Computed values

| Compound | Symmetry | System | experiment | Theory | Remark | Result |
|---|---|---|---|---|---|---|
| In4Se3S | - | substitutional phosphorus impurity at the sulfur site (P_S) (site 2 of 2) in a sheet, 1/4 substitution | - | HSE12s | - | calculated width of the largest electronic gap close to EF 1.133 eV; calculated gap between the highest occupied and lowest unoccupied levels 0.915 eV; net spin magnetic moment per cell 1 μ_B; largest atomic spin magnetic moment 0.287 μ_B |
| monoclinic Sc3GaAl4N8 | Cm | substitutional strontium impurity at the scandium site (Sr_Sc) (site 1 of 3), 1/6 substitution | - | r2SCAN meta-GGA | doubtful | calculated width of the largest electronic gap close to EF 1.639 eV |
| monoclinic Cs5F4Cl | C2/m | neutral vacant fluorine site (Va_F) (site 1 of 2), 30 atoms per supercell | - | DFT-LDA | doubtful: the moment doesn't fit the electron count, so bands are partly filled on this k-mesh | calculated width of the largest electronic gap close to EF 4.269 eV; calculated gap between the highest occupied and lowest unoccupied levels 0.000 eV |
| rhombohedral Na2CdSnBr6 | R3 | - | - | vdW-DF-cx | - | calculated width of the largest electronic gap close to EF 2.211 eV; calculated gap between the highest occupied and lowest unoccupied levels 2.211 eV |
| orthorhombic copper barium tin selenide | Ama2 | substitutional indium impurity at the tin site (In_Sn), 1/4 substitution | undoped BaCu2SnSe4 (Ama2): band gap = 1.8 eV | HSE06 hybrid DFT | doubtful: the k-mesh, or the interpolation on it, may be too coarse | calculated width of the largest electronic gap close to EF 1.575 eV |
| Cd5Zn2S6Se | R3m | neutral Zn-on-Cd antisite (site 3 of 5), 42-atom cell | - | r2SCAN meta-GGA | - | calculated width of the largest electronic gap close to EF 1.550 eV; calculated gap between the highest occupied and lowest unoccupied levels 1.550 eV |
| InAl5N5P | Cm | neutral P-on-N antisite (site 4 of 5), 36-atom cell | - | B3LYP | - | calculated width of the largest electronic gap close to EF 1.308 eV; calculated gap between the highest occupied and lowest unoccupied levels 1.308 eV |
| Ga2S2Te | I41md | Ta substituting for Ga, 1 in 16 | - | HSE06 hybrid DFT | doubtful | calculated width of the largest electronic gap close to EF 1.377 eV |